Calculated properties

Calculations on the CCHCHCHC adsorbate on Mo(110) with rev-vdW-DF2 yield a shortest bond from adsorbate C to surface Mo of 2.03 Å, a longest C-C bond length within the adsorbate of 1.44 Å and a C-H bond length within the adsorbate of 1.10 Å.

Calculations on cyclo[CH2CH2CH2CHCHCH] adsorbed on Mo/N-terminated β-Mo2N(001) with rev-vdW-DF2 yield a shortest bond from adsorbate C to surface Mo of 2.24 Å, a shortest bond from adsorbate H to surface Mo of 2.03 Å, a longest C-H bond length within the adsorbate of 1.16 Å and a longest C-C bond length within the adsorbate of 1.53 Å.